Computed values

Crystal & Space group & System & Method & Remark & Result \\
\hline
NiInO$_{3}$ & P4mm & - & r2SCAN meta-GGA & not the ground state & DOS within ~0.2 eV of E$_{F}$ 0.157 states/eV per atom; spin polarization P close to the Fermi level 84.95 %; largest local magnetic moment (spin contribution) 0.842 Bohr magnetons \\
FeCo$_{2}$Si & Fm$\bar{3}$m & - & DFT (PBE) & doubtful & DOS within ~0.2 eV of E$_{F}$ 0.790 states/eV per atom; spin polarization P close to the Fermi level -53.26 % \\
RhSi & P21/c & -3.6% uniaxial strain along [001] & DFT (PBEsol) & doubtful: the average over energy may be far from the value at the Fermi level itself, and can even change the other way & DOS within ~0.2 eV of E$_{F}$ 0.080 states/eV per atom \\
Zr$_{5}$C$_{2}$N$_{3}$ & C2/m & - & DFT-LDA & - & DOS within ~0.2 eV of E$_{F}$ 0.281 states/eV per atom \\
CuF & P6$_{3}$/mmc & - & DFT (PBEsol) & doubtful & DOS within ~0.2 eV of E$_{F}$ 0.482 states/eV per atom \\
TaMoS4 & Pm & - & rev-vdW-DF2 & - & DOS within ~0.2 eV of E$_{F}$ 0.447 states/eV per atom \\
WNbS$_{4}$ & - & 2D sheet, both in-plane lattice constants changed by +3% & GFN1-xTB (tight binding) & - & DOS within ~0.2 eV of E$_{F}$ 0.917 states/eV per atom; E$_{strain}$ 16.98 meV/atom; average in-plane stress σ$_{2D}$ (+ tensile, − compressive) 2.625 N/m \\
Al$_{2}$TiLaO$_{6}$ & R32 & - & r2SCAN meta-GGA & - & DOS within ~0.2 eV of E$_{F}$ 0.284 states/eV per atom; spin polarization P close to the Fermi level 100 %; largest local magnetic moment (spin contribution) 0.952 Bohr magnetons \\